Calculated properties

1. reduced-density amorphous InGaZnO4 (ρ = 4.75 g cm⁻³), In atom (neighbours O at 2.07, 2.09, 2.12, 2.17 and 2.28 Å; nearest metal Zn at 3.08 Å; 7.76 Å from the defect) at an O vacancy (charge +1; the missing O was bonded to 2 In, 1 Ga and 1 Zn; nearest metals Ga at 1.9 Å, Zn at 2.4 Å, In at 2.7 Å, In at 2.8 Å and Zn at 3.4 Å): DFT (r2SCAN) (remark: not checked against measurements; a learned potential made the glass; this method's Ga and In couplings were 30 to 70% too small in two measured radicals; the isotropic part lacks core polarization; this form is never the stable one in HSE06) isotropic part of the ¹¹⁵In hyperfine tensor 71.8 MHz, ¹¹⁵In hyperfine coupling tensor principal component (smallest in magnitude) 71.1 MHz, principal ¹¹⁵In hyperfine coupling constant of intermediate magnitude 71.2 MHz, principal hyperfine parameter Aii of ¹¹⁵In (largest in magnitude) 73.1 MHz